First-principles data

In2Al5GaAs5N3 (Pm); PET-MAD-S 1.6 (machine-learned potential); Hill-averaged shear modulus G$_H$ 47.82 GPa; polycrystalline Young's modulus (Hill) 121.8 GPa; highest Γ-point phonon frequency of the simulation cell 690.1 1/cm; formation energy referenced to the Pm phases of In$_2$Ga$_6$As$_5$N$_3$ and In$_2$Al$_6$As$_5$N$_3$ 1.233 meV/atom; isotropic Poisson ratio (VRH) 0.273; empirically predicted hardness H$_V$ 7.221 GPa
Ag1 Cu2 Sn1 (Pmn2$_1$, orthorhombic); PET-OMAD-S (machine-learned potential); Hill-averaged shear modulus G$_H$ 32.49 GPa; polycrystalline Young's modulus (Hill) 88.50 GPa; isotropic Poisson ratio (VRH) 0.362; longitudinal sound speed in the polycrystalline material 3.955 km s⁻¹; v$_t$ (polycrystal) 1.839 km s⁻¹; Debye characteristic temperature from elastic data 248.5 K
Al2 Ga1 O12 Tl3 Zn3 (Cm, monoclinic); MACE-MPA-0+D3(BJ) (machine-learned potential); Hill-averaged shear modulus G$_H$ 46.09 GPa; polycrystalline Young's modulus (Hill) 125.4 GPa; highest Γ-point phonon frequency of the simulation cell 610.8 1/cm; formation energy referenced to the R3m phases of ZnTlGaO$_4$ and ZnTlAlO$_4$ -2.538 meV/atom
ordered Sn$_{0.25}$Ge$_{0.75}$I$_2$ (R-3m, rhombohedral); LDA; Hill-averaged shear modulus G$_H$ 9.20 GPa; polycrystalline Young's modulus (Hill) 23.71 GPa; elastic modulus C$_{11}$ 41.28 GPa; elastic modulus C$_{12}$ 13.33 GPa; elastic modulus C$_{13}$ 10.08 GPa; elastic modulus C$_{33}$ 24.81 GPa
Mo2 Si6 W1 (C222, orthorhombic); SevenNet-0 (machine-learned potential); Hill-averaged shear modulus G$_H$ 38.68 GPa; polycrystalline Young's modulus (Hill) 109.0 GPa; isotropic Poisson ratio (VRH) 0.408; longitudinal sound speed in the polycrystalline material 5.816 km s⁻¹; v$_t$ (polycrystal) 2.288 km s⁻¹; Debye characteristic temperature from elastic data 323.5 K
In1 Nb1 S6 Tl4 (Cm, monoclinic); LDA; Hill-averaged shear modulus G$_H$ 15.75 GPa; polycrystalline Young's modulus (Hill) 41.47 GPa
Bi1 Sb1 Se4 Tl2 (C2/m, monoclinic); PET-OMat-S (machine-learned potential); Hill-averaged shear modulus G$_H$ 16.43 GPa; polycrystalline Young's modulus (Hill) 42.61 GPa; isotropic Poisson ratio (VRH) 0.296; longitudinal sound speed in the polycrystalline material 2.791 km s⁻¹; v$_t$ (polycrystal) 1.501 km s⁻¹; Debye characteristic temperature from elastic data 160.5 K
Lu1 Ni4 Sb4 Y3 (P-43m, cubic); PBEsol; Hill-averaged shear modulus G$_H$ 63.74 GPa; polycrystalline Young's modulus (Hill) 158.5 GPa; highest Γ-point phonon frequency of the simulation cell 212.0 1/cm; formation energy referenced to the F-43m phases of LuNiSb and YNiSb 1.838 meV/atom; isotropic Poisson ratio (VRH) 0.243; longitudinal sound speed in the polycrystalline material 4.871 km s⁻¹
Ba1 Bi2 Hg1 Sr1 (Ima2, orthorhombic); MACE-MPA-0 (machine-learned potential); Hill-averaged shear modulus G$_H$ 9.52 GPa; polycrystalline Young's modulus (Hill) 25.31 GPa; highest Γ-point phonon frequency of the simulation cell 116.0 1/cm; formation energy referenced to the Ibam phases of Ba$_2$HgBi$_2$ and Sr$_2$HgBi$_2$ 8.831 meV/atom; isotropic Poisson ratio (VRH) 0.330; longitudinal sound speed in the polycrystalline material 2.285 km s⁻¹
ordered Sr$_{0.25}$Ca$_{0.75}$O (C2/m, monoclinic); rigid-ion Morse (force field); Hill-averaged shear modulus G$_H$ 57.94 GPa; polycrystalline Young's modulus (Hill) 146.9 GPa
Al3 As2 P1 (Cmc2$_1$, orthorhombic); SevenNet-l3i5 (machine-learned potential); Hill-averaged shear modulus G$_H$ 34.09 GPa; polycrystalline Young's modulus (Hill) 88.59 GPa; highest Γ-point phonon frequency of the simulation cell 406.5 1/cm; formation energy referenced to the P63mc phases of AlP and AlAs -1.877 meV/atom
In8Se7S (Pm); PBE+D3(BJ); Hill-averaged shear modulus G$_H$ 14.10 GPa; polycrystalline Young's modulus (Hill) 36.01 GPa; isotropic Poisson ratio (VRH) 0.277
Hg1 Mg1 Se1 Te1 (Cm, monoclinic); PET-OMat-S (machine-learned potential); Hill-averaged shear modulus G$_H$ 13.80 GPa; polycrystalline Young's modulus (Hill) 36.89 GPa
Cd3TeSSe (Cm); SevenNet-l3i5 (machine-learned potential); Hill-averaged shear modulus G$_H$ 13.04 GPa; polycrystalline Young's modulus (Hill) 35.52 GPa; highest Γ-point phonon frequency of the simulation cell 242.9 1/cm; formation energy referenced to the Cm phases of Cd$_3$S$_2$Se and Cd$_3$Te$_2$Se 11.43 meV/atom; isotropic Poisson ratio (VRH) 0.362; longitudinal sound speed in the polycrystalline material 3.398 km s⁻¹
WAlN2 (P3m1); PET-OMat-S (machine-learned potential); Hill-averaged shear modulus G$_H$ 87.92 GPa; polycrystalline Young's modulus (Hill) 234.5 GPa; elastic modulus C$_{11}$ 333.6 GPa; elastic modulus C$_{12}$ 184.9 GPa; elastic modulus C$_{13}$ 149.6 GPa; elastic modulus C$_{33}$ 495.6 GPa
cadmium dichloride (P-3m1, trigonal); PBE+D3(BJ); Hill-averaged shear modulus G$_H$ 9.83 GPa; polycrystalline Young's modulus (Hill) 25.45 GPa; elastic modulus C$_{11}$ 54.82 GPa; elastic modulus C$_{12}$ 21.68 GPa; elastic modulus C$_{13}$ 10.26 GPa; elastic modulus C$_{33}$ 20.09 GPa